Computed values

crystal  space group  system  functional  remark  result
the reaction Al(N(CH3)2)3* → Al(N(CH3)2)2* + N(CH3)2* on Al/Ni-terminated NiAl(110) precovered with 2.4 dmap per nm²  -  1.64 nm² cell, dmap: 1-dimethylamino-2-propoxide  optB88-vdW//rev-vdW-DF2  the same calculation in rev-vdW-DF2 missed its lab check on clean surfaces' barriers; the layer has a lower arrangement that the search missed; the surface itself rearranges; the layer rearranges into a higher form than its reference, and a lower one may exist  energy of the transition state less that on the clean surface, both relative to the gas 1.56 eV
surface reaction MoF5_ads → MoF4_ads + F_ads on Mo(110) with 14.3 × 10¹⁴ cm⁻² of preadsorbed Al  -  lateral cell area: 1.12 nm²  harmonic transition-state theory on RPBE//rev-vdW-DF2  may be too fast, as any rise to the separated fragments isn't counted  log10 of the reaction probability per collision from the gas (300 °C) 0.0
H elimination from adsorbed cyclo[CH2CH2CH2CH2CH2] to cyclo[CH2CH2CH2CH2CH]* and H* on the D0₂₃-ZrAl3(110) surface terminated by Al  -  -  harmonic transition-state theory on RPBE//rev-vdW-DF2  -  log10 of the backward rate constant in s⁻¹ (300 °C, per site at unit coverages) 4.3; log10 of the reaction probability per collision from the gas (300 °C) -16.7
Rh(C2H4)2(acac) adsorbed on Rh(211) precovered with 7.9 O per nm²  -  1.78 nm² cell, acac: acetylacetonate  rev-vdW-DF2  this method missed its lab check on clean surfaces; the surface itself rearranges  adsorption energy (negative if bound) -1.65 eV
gas-phase formation of HfH2I2 and AlH2I from HfHI3 and AlH3 via ligand exchange  -  -  collision-limit rate theory on CCSD(T)//ωB97X-D3(BJ)  not checked against measurements; no saddle was found, and the real rate may be far lower; the pair may be trapped as a complex  log10 of an upper bound on the rate constant in cm³ molecule⁻¹ s⁻¹ (100 °C, high-pressure limit) -15.7; log10 of an upper bound on the rate constant in cm³ molecule⁻¹ s⁻¹ (200 °C, high-pressure limit) -14.0; log10 of an upper bound on the rate constant in cm³ molecule⁻¹ s⁻¹ (300 °C, high-pressure limit) -12.8; log10 of an upper bound on the rate constant in cm³ molecule⁻¹ s⁻¹ (400 °C, high-pressure limit) -12.0
bare Al(111)  -  band of the Al-Mo stretch of Mo bonded to four Al and four Cl (mixed with the motion of the slab's own bonds; Al-Cl stretch of Cl bonded to Al and Mo; one mode per cell) at the reacting site after the step MoCl5 → MoCl4* + Cl*, 1.1 nm² cell  DFT-PBEsol  the product may have lower forms  mean length of the stretching bonds 2.567 Å
amorphous Al2O3 on amorphous SiO2  -  O atom (bonded to 1 Si at 1.70 Å and 2 Al at 1.85 to 1.94 Å; 4.7 Å from the defect's centre; 0.8 Å into the amorphous Al2O3 from the interface) at an O vacancy (charge +2; 2.6 Å into the amorphous Al2O3 from the interface) in a stack  r2SCAN ΔSCF on HSE06 geometries  atoms' shifts narrowly missed their lab check; one small model of the interface  core-level O 1s binding-energy shift (relative to the same atom without the defect) 2.81 eV
β-gallium oxide  C2/m, monoclinic  sulfur–gallium defect pair (S(O)–Ga(i)), charge state +3, Ga site with 4 O neighbours at 1.84–1.87 Å and O site with 3 Ga neighbours at 1.84–1.94 Å  DFT-r2SCAN  such values missed their lab check  initial-state O 1s binding-energy shift from the perfect crystal (one atom 3.3 Å from the defect's centre) 1.20 eV; initial-state O 1s binding-energy shift from the perfect crystal (one atom 4.1 Å from the defect's centre) 2.04 eV; initial-state O 1s binding-energy shift from the perfect crystal (one atom 4.4 Å from the defect's centre, the lower in value of 2 sorts there) 1.44 eV; initial-state O 1s binding-energy shift from the perfect crystal (one atom 4.4 Å from the defect's centre, the higher in value of 2 sorts there) 2.03 eV; initial-state O 1s binding-energy shift from the perfect crystal (one atom 4.7 Å from the defect's centre) 1.43 eV
an SnS-type monolayer of SnSiSSe (Si and S above, Sn and Se below)  -  in a form with no polar shift, on the polar form's lattice  DFT-PBEsol  not checked against measurements; the gap closes away from the polar form, so it's sensitive to the k-mesh  energy relative to the polar form 645.60 meV per 4-atom cell
3C-SiC (space group F-43m) doped with 1.5×10²¹ cm⁻³ Se occupying 3.12% of the Si sites  -  periodic dopant array, charge state q = 0, cell fixed to the undoped r2SCAN lattice, local symmetry -43m, no SOC  HSE06 on r2SCAN geometries  not checked against measurements; another form is close in energy, and other methods may prefer it  number of free electrons per dopant 2
bare monoclinic-phase ZrO2 (-111) substrate  -  Si atom (bonded to 4 Cl, and to O of the surface) of intact adsorbed SiCl4, θ = 0.75 nm⁻²  r2SCAN ΔSCF on r2SCAN+rVV10 geometries  its lab check passed, but had no case like this; at best metastable, as a reacted form is lower  core-level Si 2p3/2 binding energy (from the vacuum level of the adsorbate-free surface, calibrated to one measured line) 108.15 eV
Ga-Zn-O in the amorphous phase (Ga:Zn at. ratio 1:2)  -  O atom (bonded to 4 Zn; 3.63 Å from the defect) at interstitial H (charge -1; as a hydroxyl; nearest metals Ga at 2.4 Å, Ga at 2.6 Å, Zn at 2.6 Å, Zn at 2.8 Å and Zn at 3.0 Å)  LAK on r2SCAN geometries  such values missed their lab check; a learned potential made the glass; metals trap two of the electrons, and in HSE06 such forms are almost never as stable as charge +1  quadrupole coupling C_Q of ¹⁷O -1.26 MHz